Relaxed structures from a DFT study of La on Hf's site next to N on O's site in HfZrO4 (Pc); polar orthorhombic phase, Hf and Zr in alternate (001) planes, on the O site with 2 Hf and 2 Zr at a mean 2.19 Å

They can include metastable forms, forms that only their symmetry keeps from distorting, and reference structures, such as a clean host or a free molecule. Many lattices were held, and may come from another functional. Learned potentials proposed many of the starting structures, and made any amorphous part.

A supercell with the defect (23 Hf, 1 La, 1 N, 95 O and 24 Zr atoms, charge +1, net moment 1 μB), relaxed in HSE06:
144
Lattice="-5.2731 -10.1022 5.0861 -5.25 5.0511 -10.1482 5.2808 -5.0511 -10.1641" pbc="T T T"
Zr -0.144 -1.16 -17.733
O -1.382 -4.869 -16.503
O -1.375 0.213 -16.463
O -0.715 -2.191 -15.947
Hf -2.434 -6.237 -15.247
Hf 0.192 -3.866 -15.232
Hf -2.441 -1.169 -15.204
O -3.838 -5.285 -13.982
O -1.194 -4.882 -13.984
O -1.139 0.165 -13.948
O -3.679 -0.237 -13.772
O -4.545 -2.947 -13.466
O -4.552 -7.926 -13.401
O -1.905 -7.238 -13.443
O 0.725 -2.895 -13.433
O -1.887 -2.232 -13.434
Zr -2.768 -8.903 -12.663
Zr -5.414 -6.231 -12.69
Zr -0.154 -6.212 -12.685
Zr -2.767 -3.915 -12.739
Zr 2.481 -3.871 -12.688
Zr -0.139 -1.216 -12.696
Zr -2.7 1.216 -12.603
Zr -5.04 -1.392 -12.316
O -4.027 -10.281 -11.399
O -1.397 -9.913 -11.398
O -4.014 -5.211 -11.409
O 1.228 -5.238 -11.401
O -1.413 -4.859 -11.413
O 3.86 -4.865 -11.404
O -1.347 0.164 -11.385
O -3.93 -0.097 -11.258
O -3.49 -2.69 -11.052
O -3.338 -7.907 -10.874
O -5.939 -7.213 -10.859
O -0.714 -7.247 -10.887
O 1.913 -2.861 -10.884
O -0.746 -2.22 -10.873
O -6.014 -2.242 -10.725
O -3.283 2.202 -10.708
Hf -2.443 -11.286 -10.153
Hf -5.076 -8.923 -10.141
Hf 0.15 -8.919 -10.113
Hf -2.432 -6.241 -10.144
Hf 2.813 -6.176 -10.102
Hf -5.075 -3.941 -10.105
Hf 0.184 -3.879 -10.139
Hf -2.412 -1.155 -10.117
Hf -5.065 1.25 -10.102
O -3.811 -10.301 -8.892
O -1.188 -9.948 -8.883
O -3.823 -5.234 -8.889
O 1.43 -5.206 -8.88
O -6.462 -4.863 -8.867
O -1.19 -4.88 -8.885
O 4.073 -4.863 -8.88
O -6.462 0.196 -8.903
O -1.197 0.2 -8.88
O -3.831 -0.187 -8.823
O -1.914 -12.309 -8.361
O -4.545 -7.928 -8.353
O -1.922 -7.269 -8.39
O -7.164 -7.233 -8.379
O -4.55 -2.872 -8.367
O 0.712 -2.855 -8.369
O -1.926 -2.202 -8.403
O 0.703 -7.925 -8.342
O 3.333 -7.218 -8.339
O -7.218 -2.155 -8.306
O -4.574 2.199 -8.3
Zr -0.148 -11.31 -7.607
Zr -2.772 -8.961 -7.641
Zr 2.483 -8.907 -7.601
Zr -5.443 -6.265 -7.615
Zr -0.155 -6.252 -7.585
Zr -8.046 -3.869 -7.588
Zr 2.462 -3.854 -7.572
Zr -2.802 -3.847 -7.618
Zr -5.417 -1.172 -7.614
Zr -0.168 -1.187 -7.63
Zr -2.795 1.208 -7.6
O 1.229 -10.302 -6.354
O -1.555 -4.981 -6.381
O -4.037 -10.333 -6.335
O -1.414 -9.968 -6.345
O 1.296 -5.345 -6.343
O -9.303 -5.231 -6.304
O -4.114 -5.231 -6.341
O -6.682 -4.865 -6.312
O -4.039 -0.18 -6.307
O -1.414 0.284 -6.326
O -3.392 -7.99 -5.862
O -0.803 -7.328 -5.859
O 1.941 -2.782 -5.86
O -0.797 -2.048 -5.928
O -0.719 -12.309 -5.785
O 1.912 -7.94 -5.775
O -5.987 -7.272 -5.819
O -8.622 -2.861 -5.782
O -3.358 -2.853 -5.82
O -5.978 -2.193 -5.796
O -3.365 2.204 -5.786
Hf -2.645 -6.27 -5.241
Hf -2.456 -11.296 -5.073
Hf -5.087 -8.965 -5.093
Hf 0.171 -8.943 -5.117
Hf -2.459 -1.142 -5.107
Hf 0.19 -13.969 -5.047
Hf -7.686 -6.202 -5.017
Hf -5.081 -3.842 -5.05
La 0.032 -3.884 -4.89
O -3.849 -10.276 -3.816
O -1.25 -9.85 -3.801
O -9.075 -5.217 -3.783
O -3.737 -5.16 -3.818
O -6.407 -4.876 -3.781
O -3.829 -0.204 -3.783
O -1.22 0.127 -3.802
N -1.209 -5.884 -3.688
O -1.79 -2.407 -3.425
O -1.921 -12.26 -3.269
O -4.448 -7.848 -3.349
O -1.829 -7.008 -3.253
O -7.149 -7.213 -3.216
O -4.549 -2.839 -3.246
O 0.803 -2.84 -2.94
Zr -2.849 -8.983 -2.5
Zr -5.404 -6.239 -2.497
Zr -0.15 -1.157 -2.473
Zr -2.86 -3.795 -2.396
O -4.036 -10.227 -1.291
O -1.353 -4.891 -1.32
O -1.41 -9.9 -1.25
O -4.056 -5.202 -1.226
O -3.376 -7.863 -0.768
O -5.969 -7.225 -0.696
O -3.381 -2.826 -0.685
O -0.769 -2.178 -0.694
Hf -2.442 -11.281 0.001
Hf -5.112 -8.924 0.028
Hf -2.466 -6.2 0.023
O -3.844 -10.293 1.254
O -3.844 -5.225 1.273
O -4.576 -7.946 1.811
